Crystal  Space group  Theory  Energy of formation [eV/atom]
caesium metavanadate  Pbcm, no. 57  r²SCAN+D3  -2.6